First-principles data

r2SCAN+U+rVV10 run on Cs2CrBrCl5 (Fmm2) finished: volume magnetization μ0M = 0.089 T, spin polarization at EF = 93 %
DFT (r2SCAN) run on Hf-Ni-Rh-Ir compound HfNiRhIr (Pmmm) finished: volume magnetization μ0M = 0.086 T, spin polarization at EF = 21 %
DFT (r2SCAN) run on double perovskite Sr2CeIrO6 finished: volume magnetization μ0M = 0.083 T, spin polarization at EF = -100 %
DFT (r2SCAN) run on MoNi5Rh6 (Cmmm) finished: volume magnetization μ0M = 0.49 T, spin polarization at EF = -45 %
r2SCAN+U run on Cs4UCl7 (cesium uranium chloride) (C2/m) finished: volume magnetization μ0M = 0.073 T
DFT (r2SCAN) run on La15FeGe9 (lanthanum iron germanide) (P63mc) finished: volume magnetization μ0M = 0.020 T, spin polarization at EF = 11 %
r2SCAN+rVV10 run on K3GdBr3Cl3 (R3) finished: volume magnetization μ0M = 0.24 T
DFT (r2SCAN) run on Sr4ScTi3O12 (strontium scandium titanium oxide) (Im-3m) finished: volume magnetization μ0M = 0.046 T, spin polarization at EF = -59 %